With r2SCAN meta-GGA, we obtain for Os₃Sn₄O₁₄ in Cmmm a magnetic moment of 0.01 μB per atom.

With DFT (PBEsol), we obtain for Al₄Pt₂Na in R-3m a magnetic moment of 0.00 μB per atom.

With r2SCAN meta-GGA, we obtain for InLu₃O₆ in Ia-3 a magnetic moment of 0.00 μB per atom.

With HSE06 hybrid DFT, we obtain for Pb₂Cs₂O₃ in Pnma a magnetic moment of 0.00 μB per atom.

With HSEsol, we obtain for Sc₂Be₄Zn₃Mg₃Na₂Se₁₄ in Pm a magnetic moment of 0.00 μB per atom.

With r2SCAN meta-GGA, we obtain for Ca16La7BeSb8O48 in P1 (remark: the magnetic order is undecided) a magnetic moment of 0.01 μB per atom.

With r2SCAN+rVV10, we obtain for beta-NaFeO2-type CdGeN₂ a magnetic moment of 0.00 μB per atom.

Calculations on Ir₃Ni in P6₃/mmc with r2SCAN meta-GGA yield a magnetic moment of 0.67 μB per atom.